Calculated properties

Formula  Symmetry  Functional  Remark  Result
Cd4AsPI2  I-42m, no. 121  r2SCAN+rVV10  -  total magnetic moment per atom 0.00 μ_B/atom
Y5Si2  C2/m  r²SCAN  the magnetic order is undecided  maximum local magnetic moment 0.06 μ_B; volume magnetization μ0M 0.02 T; spin polarization ratio at the Fermi energy (absolute value) 17 %; FM stabilisation energy against the most favourable competing order 2 meV per magnetic atom
Ca2PtHgAs2  Pmmn, no. 59  r2SCAN+rVV10  -  average volume per atom 22.6 Å^3/atom
orthorhombic TiNiSi  Pnma, no. 62  r²SCAN  -  total magnetic moment per atom 0.00 μ_B/atom
Sc2Si5Sb3  R3m, no. 160  r2SCAN+rVV10  -  mass density 4.22 g/cm3; energy relative to the most stable decomposition products 238 meV atom⁻¹; E_coh per atom 4.30 eV/atom; total DOS at the Fermi energy 0.42 per eV per atom
VSb  Cmcm, no. 63  r2SCAN+rVV10  -  ΔHf -0.28 eV/atom
Co5SiP2  P4/nmm, no. 129  r2SCAN+rVV10  -  ΔHf -0.42 eV/atom
CuInSn2SiN4  P21/c, no. 14  r2SCAN+rVV10  -  mass density 6.51 g/cm3; energy relative to the most stable decomposition products 148 meV atom⁻¹; E_coh per atom 4.44 eV/atom
BaCo4Pt2  P-3, no. 147  the learned potential PET-OMATPES, at its own relaxed structure and not DFT's  -  MLIP-relaxed volume 17.42 Å^3/atom; E_f (MLIP energies, MLIP-relaxed geometries) -0.335 eV/atom; MLIP energy above competing phases (MLIP-relaxed structures) 59 meV atom⁻¹
(130)-oriented Be4ZrN4 surface  I4/m, no. 87  r²SCAN  -  γ_surf 1.25 J/m²
ZnScO  P-3, no. 147  r²SCAN  the magnetic order is undecided  maximum local magnetic moment 0.22 μ_B; volume magnetization μ0M 0.02 T; spin polarization ratio at the Fermi energy (absolute value) 12 %; FM stabilisation energy against the most favourable competing order 0.0 meV per magnetic atom
SrNbWO6  P-1, no. 2  r²SCAN  -  total magnetic moment per atom 0.00 μ_B/atom
YBiCo2Se5  Pm  r2SCAN+rVV10  -  ΔHf -0.80 eV/atom
K8Pb2O7(O2)  P1  r²SCAN  -  compression modulus 30 GPa
Ag3VO4  P21/m, no. 11  HSE  -  ΔHf -1.14 eV/atom
Y6O8(O2)  C2/m, no. 12  r²SCAN  -  average volume per atom 13.4 Å^3/atom
Cu2CdMnIn2O6  Pm, no. 6  r2SCAN+U  -  ΔHf -1.47 eV/atom
PSe2  P21, no. 4  r2SCAN+rVV10  -  average volume per atom 25.2 Å^3/atom
LiNbO3-type ZnGeO3  R3c, no. 161  HSE  -  calculated energy gap 3.68 eV
(221)-oriented Cs3BiTe3 surface  P213, no. 198  r2SCAN+rVV10  perhaps lowered by a distortion  γ_surf 0.27 J/m²
La3CuO4N  C2/m  r²SCAN  -  total magnetic moment per atom 0.00 μ_B/atom
CrVTe4  Pnma, no. 62  optB88-vdW  -  average volume per atom 25.5 Å^3/atom
Li4Mn(PO4)P  P-421m, no. 113  HSE  -  calculated energy gap 2.34 eV
ScZn2Ga  Pnma, no. 62  r²SCAN  -  ΔHf -0.41 eV/atom